First-principles data

1. amorphous AlN, reaction Al-N + CH3OH → Al-OCH3 + H-N of one molecule with one Al-N bond, at one 1.83 Å bond picked for a low product, with the attacked Al bonded to 4 N, and the leaving N to 3 Al at angles of 116° and 136° to the bond, in the product: r²SCAN+rVV10 (remark: a learned potential made the glass; other bonds change too; the molecule falls apart with no barrier) distance between the attacked Al and the leaving N 2.90 angstrom, distance of the molecule's oxygen atom from the attacked aluminum atom 1.91 angstrom, distance between the attacking molecule's oxygen and the transferring hydrogen 2.13 angstrom, d(N_leaving–H_transferred) 1.02 angstrom